Calculated properties

magnesium silicide (Mg2Si) (space group No. 225) by r²SCAN → ρ 2.01 g/cm^3, formation energy with respect to competing phases -87 meV atom⁻¹, cohesive energy 2.90 eV per atom; vs observed: density 1.94 g/cm³ (cubic, 298 K)
gallium titanium oxide (Ga2TiO5) (space group No. 63) by r²SCAN → ρ 5.00 g/cm^3, formation energy with respect to competing phases 43 meV atom⁻¹, cohesive energy 5.58 eV per atom
WCd7Hg8Te8S8 (space group No. 1) by r2SCAN+rVV10 → ρ 6.74 g/cm^3, cohesive energy 2.43 eV per atom
potassium titanium sulfide (K3TiS3) (space group No. 12) by r²SCAN → ρ 2.14 g/cm^3, formation energy with respect to competing phases 4 meV atom⁻¹, cohesive energy 3.82 eV per atom
NaSbS2 (space group No. 12) by r²SCAN → ρ 3.68 g/cm^3, formation energy with respect to competing phases 27 meV atom⁻¹, cohesive energy 3.16 eV per atom; vs observed: NaSbS2 (β, NaCl type, high-temperature modification, Fm-3m): density 3.54 g/cm³ (directly measured, not X-ray density)
indium tin iodide (InSn2I5) (space group No. 140) by r²SCAN → ρ 5.27 g/cm^3, formation energy with respect to competing phases 31 meV atom⁻¹, cohesive energy 2.41 eV per atom
GdCo2Ni2B (space group Cmmm) by r²SCAN → ρ 8.96 g/cm^3, formation energy with respect to competing phases 39 meV atom⁻¹, cohesive energy 5.13 eV per atom, DOS at the Fermi level 0.66 per eV per atom
Sr2CuZn2 intermetallic (space group No. 12) by r2SCAN+rVV10 → ρ 4.70 g/cm^3, formation energy with respect to competing phases 24 meV atom⁻¹, cohesive energy 2.42 eV per atom, DOS at the Fermi level 0.58 per eV per atom